DFT results

wurtzite AlN (P6₃mc), Ti–S defect pair (Ti_Al–S_N), charge +1, spin 1/2, about Cs symmetry, nucleus: N with 3 Al at 1.86 to 1.88 Å and 1 Ti at 1.99 Å, 1.99 Å from the atom with the most spin, mean of 2 alike by r2SCAN on HSE06 geometries (remark: in a test radical the isotropic part was over 25% off the all-electron value) → isotropic ¹⁴N hyperfine coupling a -0.66 MHz, axial ¹⁴N hyperfine coupling b (A∥ = a + 2b) 1.47 MHz
wurtzite GaN (P6₃mc), Zn–As defect pair (Zn_Ga–As_N), charge 0, spin 1/2, about Cs symmetry, nucleus: N with 3 Ga at 1.92 to 1.93 Å and 1 Zn at 1.96 Å, 3.25 Å from the atom with the most spin, mean of 2 alike by PBEsol on HSE06 geometries → isotropic ¹⁴N hyperfine coupling a 5.53 MHz, axial ¹⁴N hyperfine coupling b (A∥ = a + 2b) 3.77 MHz, quadrupole coupling eQVzz/h of ¹⁴N -0.66 MHz, net spin on the atom (in its Voronoi cell) 0.074 electrons